clean Ru(0001) vs. amorphous HfO2 with 6.7 OH/nm², initial uptake of HfCl4 after the inhibitor butylphosphonic acid (100 Pa; a full layer wherever it stays), precursor at 10 Pa
functional: transition-state theory on r²SCAN+rVV10 (no better than guessing on published processes)
remark: this method missed its lab check on sticking probabilities; first steps on ideal surfaces, not a film's selectivity; one patch of a glass that a learned potential made; this approach missed its lab check on selectivity; uptake on HfO2 may be too high; uptake on Ru(0001) is rough
log10 of the uptake rate on Ru(0001) over that on HfO2 (150 °C): -22.2
log10 of the uptake rate on Ru(0001) over that on HfO2 (250 °C): -18.3